perovskite-type Rh3ScB, (110) face by r2SCAN+rVV10 => surface energy 2.59 J/m2
InSc2Te4 (space group No. 63) by r2SCAN => net magnetic moment 0.00 μB/atom
Ca3Au2Pb3 (space group P-62m) by r2SCAN => bulk modulus 45 GPa
GaTi4N2 (space group No. 63) by r2SCAN => shear modulus 121 GPa, Young's modulus 300 GPa
HfFe3 (space group P63/mmc), (10-10) surface, slab: large by RPBE => adsorption energy of C by RPBE 0.88 eV, adsorption energy of O by RPBE -2.57 eV, adsorption energy of C less that of O by RPBE 3.448 eV
InPbO2 (space group No. 166), (0001) face by LDA => surface energy 0.58 J/m2
ZrHf14PdO32 (space group No. 1) by r2SCAN => net magnetic moment 0.00 μB/atom
MoSr2O5 (space group No. 62) by HSE06 => theoretical band gap 3.56 eV
Ag2Ga2SeS3 (space group C2), Ti on Ga's site by the study of a defect (r2SCAN, along one configuration coordinate) => width of the defect's emission band at half its height, at 300 K 0.29 eV, defect's Huang-Rhys factor 6.7
Ag3NO3Se (space group No. 198) by r2SCAN+rVV10 => shear modulus 9 GPa, Young's modulus 26 GPa
Zn2NI (space group Pnma) by HSE06 => theoretical least direct gap 3.06 eV, theoretical band gap with spin-orbit coupling 2.85 eV
V6C5 (space group P3112), dilute Ta solute by r2SCAN => heat of solution of Ta -1.05 eV, heat of solution of Ta at saturation 0.27 eV, change of volume by one atom of Ta 4.3 Å³